Calculated properties

Task: estimate the DFT (r2SCAN) result for Mg3Mn3Se4Te2 in P3m1 (in the Mg3Zn3Se4Te2 lattice).
Answer: mean NN distance 2.542 Å and mean bond length between the Mn site and its 4 nearest neighbours 2.595 Å

Task: estimate the DFT (r2SCAN) result for BaRuP in P4/nmm (in the SrRuP lattice).
Answer: mean NN distance 2.634 Å and mean bond length between the Ba site and its 8 nearest neighbours 3.342 Å

Q: What does r2SCAN+D3(BJ) give for Pt2ZrTiS4Se4 in C2/m (on the lattice of Hf2ZrTiS4Se4)?
A: The mean NN distance is 2.492 Å and the mean bond length between the Pt site and its 6 nearest neighbours is 2.472 Å.

Q: What does DFT (r2SCAN) give for Ca3Cd2Cu2As4 in P-3m1 (in the Ca3Mg2Cu2As4 lattice)?
A: The mean NN distance is 2.676 Å and the mean bond length between the Cd site and its 7 nearest neighbours is 2.866 Å.

Task: estimate the HSE06+D3 result for montroydite (HgO) in Pnma (sheared by +2.25% between the [100] and [001] axes) (remark: doubtful: two programs disagree under rVV10).
Answer: mean NN distance 2.028 Å, d_min(Hg–first shell) 2.025 Å and longest Hg–neighbour distance in the first coordination sphere 2.035 Å

Q: What does DFT (r2SCAN) give for Ta3Rh5 in Amm2 (on the lattice of Mo3Rh5)?
A: The mean NN distance is 2.651 Å and the mean bond length between the Ta site and its 12 nearest neighbours is 2.730 Å.

Q: What does DFT (r2SCAN) give for SrPbCu2As2 in P-3m1 (in the SrBaCu2As2 lattice)?
A: The mean NN distance is 2.748 Å and the mean bond length between the Pb site and its 12 nearest neighbours is 3.303 Å.

Q: What does DFT (r2SCAN) give for ReRhCoSi in F-43m (in the MnRhCoSi lattice)?
A: The mean NN distance is 2.510 Å and the mean bond length between the Re site and its 8 nearest neighbours is 2.510 Å.

Q: What does DFT (r2SCAN) give for CaRhCoP2 in I-4m2 (sheared by +1.5% between the [110] and [001] axes)?
A: The mean NN distance is 2.452 Å, the d_min(Rh–first shell) is 2.313 Å and the longest Rh–neighbour distance in the first coordination sphere is 2.321 Å.

Task: estimate the HSE06+D3 result for PoSe2 in C2/m (remark: doubtful: the cell's symmetry or starting geometry may have kept it from a lower structure).
Answer: mean NN distance 2.551 Å and mean bond length between the Po site and its 2 nearest neighbours 2.883 Å

Task: estimate the r2SCAN+D3(BJ) result for In2SeS in Cm (+2% uniaxial strain along [010], other dimensions held).
Answer: mean NN distance 2.593 Å, d_min(Se–first shell) 2.664 Å and longest Se–neighbour distance in the first coordination sphere 2.690 Å

Q: What does hybrid DFT (HSE06) give for SnO2 in C2/m (remark: doubtful: two programs disagree under PBEsol)?
A: The mean NN distance is 2.035 Å and the unit-cell parameter b is 8.814 Å.

Task: estimate the r2SCAN+rVV10 result for ZrSnSe3Te in P3m1 (on the lattice of ZrTiSe3Te).
Answer: mean NN distance 2.711 Å and mean bond length between the Sn site and its 6 nearest neighbours 2.778 Å

Q: What does DFT (r2SCAN) give for TaZn3 in P-6m2 (in the TaAu3 lattice)?
A: The mean NN distance is 2.888 Å and the mean bond length between the Zn site and its 12 nearest neighbours is 2.918 Å.

Q: What does hybrid DFT (HSE06) give for GaAl3P3Sb in Amm2 (in the GaAl3P3As lattice)?
A: The mean NN distance is 2.359 Å and the mean bond length between the Sb site and its 4 nearest neighbours is 2.517 Å.

Q: What does DFT (r2SCAN) give for B20 PdGa (in the PdAl lattice)?
A: The mean NN distance is 2.529 Å and the mean bond length between the Ga site and its 7 nearest neighbours is 2.607 Å.

Q: What does DFT (r2SCAN) give for RbNaMg2As2 in P4mm (in the KNaMg2As2 lattice)?
A: The mean NN distance is 2.881 Å and the mean bond length between the Rb site and its 13 nearest neighbours is 3.575 Å.

Q: What does hybrid DFT (HSE06) give for InAl4As2Sb3 in Cm (+2% uniaxial deformation along [010], cell otherwise fixed)?
A: The mean NN distance is 2.582 Å, the d_min(In–first shell) is 2.787 Å and the longest In–neighbour distance in the first coordination sphere is 2.807 Å.

Q: What does hybrid DFT (HSE06) give for Mg4ZnSe5 in R3m (in the Mg4ZnS5 lattice)?
A: The mean NN distance is 2.422 Å and the mean bond length between the Se site and its 4 nearest neighbours is 2.432 Å.

Q: What does DFT (r2SCAN) give for Na3H2At in I4/mmm (+2% biaxial strain in (001), no Poisson relaxation)?
A: The mean NN distance is 2.520 Å, the d_min(At–first shell) is 3.306 Å and the longest At–neighbour distance in the first coordination sphere is 3.306 Å.

Task: estimate the DFT (r2SCAN) result for V2MoO8 in Cmm2 (+2% biaxial strain in (001), no Poisson relaxation).
Answer: mean NN distance 1.733 Å and longest V–neighbour distance in the first coordination sphere 2.027 Å

Q: What does r2SCAN+rVV10 give for TlGaSSe in C2/m (+3% uniaxial deformation along [100], cell otherwise fixed)?
A: The mean NN distance is 2.547 Å, the d_min(Se–first shell) is 2.676 Å and the longest Se–neighbour distance in the first coordination sphere is 2.830 Å.

Q: What does DFT (r2SCAN) give for CaWO4 in I41/a (+2% uniaxial strain along [001], other dimensions held)?
A: The mean NN distance is 1.903 Å, the d_min(Ca–first shell) is 2.473 Å and the longest Ca–neighbour distance in the first coordination sphere is 2.475 Å.

Task: estimate the DFT (r2SCAN) result for BaSnO3 in Cmmm (on the lattice of BaTiO3).
Answer: mean NN distance 2.170 Å and mean bond length between the Sn site and its 6 nearest neighbours 2.012 Å

Task: estimate the hybrid DFT (HSE06) result for AgCuF6 in P312 (sheared by +3.6% between the [11-20] and [1-100] axes) (remark: doubtful: two programs disagree under PBEsol).
Answer: mean NN distance 1.905 Å, d_min(F–first shell) 1.882 Å and longest F–neighbour distance in the first coordination sphere 2.068 Å

Task: estimate the DFT (r2SCAN) result for CdZnTe2 in Pmc21 (sheared by +4.5% between the [100] and [001] axes).
Answer: mean NN distance 2.693 Å, d_min(Zn–first shell) 2.645 Å and longest Zn–neighbour distance in the first coordination sphere 2.683 Å

Q: What does r2SCAN+D3(BJ) give for Ga2SeS in R3m (+1% uniaxial strain along [1-100], other dimensions held)?
A: The mean NN distance is 2.394 Å, the d_min(Ga–first shell) is 2.357 Å and the longest Ga–neighbour distance in the first coordination sphere is 2.440 Å.

Q: What does r2SCAN+rVV10 give for BSe in R3m (in the BS lattice)?
A: The mean NN distance is 1.845 Å and the mean bond length between the Se site and its 3 nearest neighbours is 2.001 Å.

Task: estimate the DFT (r2SCAN) result for ZrV2C2 in Immm (in the TiV2C2 lattice).
Answer: mean NN distance 2.014 Å and mean bond length between the Zr site and its 4 nearest neighbours 2.208 Å

Task: estimate the HSE06+D3 result for 2H-CrS2 in P63/mmc (sheared by +1.8% between the [11-20] and [0001] axes).
Answer: mean NN distance 2.247 Å, d_min(S–first shell) 2.247 Å and longest S–neighbour distance in the first coordination sphere 2.247 Å

Q: What does DFT (r2SCAN) give for Nb3Ti2Mo in Amm2 (on the lattice of Nb3W2Mo)?
A: The mean NN distance is 2.732 Å and the mean bond length between the Ti site and its 8 nearest neighbours is 2.809 Å.

Task: estimate the DFT (r2SCAN) result for Ba2LaSbO6 in Fm-3m (in the Ba2YSbO6 lattice).
Answer: mean NN distance 2.186 Å and mean bond length between the La site and its 6 nearest neighbours 2.271 Å